compound; symmetry; functional; result
Ba2Pd3AuBi4; P-4m2; r²SCAN+rVV10; "imaginary part of the interband dielectric function at 3 eV 8.7; imaginary part of the interband dielectric function at 5 eV 6.9"
LaNiCuAl; R3m; r²SCAN; "imaginary part of the interband dielectric function at 0.5 eV 53; imaginary part of the interband dielectric function at 0.75 eV 38; imaginary part of the interband dielectric function at 1 eV 29; imaginary part of the interband dielectric function at 1.25 eV 25; imaginary part of the interband dielectric function at 1.5 eV 25; imaginary part of the interband dielectric function at 2 eV 14"
Rh2IrIn4; R-3m, rhombohedral; r²SCAN; "imaginary part of the interband dielectric function at 3 eV 8.1; imaginary part of the interband dielectric function at 5 eV 9.5"
Sr4ZnFe3O12; Im-3m, cubic; r²SCAN+U; "imaginary part of the interband dielectric function at 0.5 eV 13; imaginary part of the interband dielectric function at 0.75 eV 14; imaginary part of the interband dielectric function at 1 eV 7.3; imaginary part of the interband dielectric function at 1.25 eV 6.0; imaginary part of the interband dielectric function at 1.5 eV 3.7; imaginary part of the interband dielectric function at 2 eV 4.8"
Ba2SbO2Se2; I4/mmm, tetragonal; r²SCAN; "imaginary part of the interband dielectric function at 0.5 eV 0.00; imaginary part of the interband dielectric function at 0.75 eV 0.00; imaginary part of the interband dielectric function at 1 eV 0.00; imaginary part of the interband dielectric function at 1.25 eV 0.00; imaginary part of the interband dielectric function at 1.5 eV 0.07; imaginary part of the interband dielectric function at 2 eV 1.7"
Li3Ag2Ge3; Pn-3m, cubic; r²SCAN; "imaginary part of the interband dielectric function at 0.5 eV 73; imaginary part of the interband dielectric function at 0.75 eV 50; imaginary part of the interband dielectric function at 1 eV 50; imaginary part of the interband dielectric function at 1.25 eV 50; imaginary part of the interband dielectric function at 1.5 eV 47; imaginary part of the interband dielectric function at 2 eV 20"
FeBe4Al; F-43m, cubic; r²SCAN; "imaginary part of the interband dielectric function at 0.5 eV 45; imaginary part of the interband dielectric function at 0.75 eV 26; imaginary part of the interband dielectric function at 1 eV 16; imaginary part of the interband dielectric function at 1.25 eV 14; imaginary part of the interband dielectric function at 1.5 eV 12; imaginary part of the interband dielectric function at 2 eV 24"
Ca5Au3; P63/mcm, hexagonal; r²SCAN; "imaginary part of the interband dielectric function at 0.5 eV 60; imaginary part of the interband dielectric function at 0.75 eV 36; imaginary part of the interband dielectric function at 1 eV 31; imaginary part of the interband dielectric function at 1.25 eV 35; imaginary part of the interband dielectric function at 1.5 eV 28; imaginary part of the interband dielectric function at 2 eV 9.8"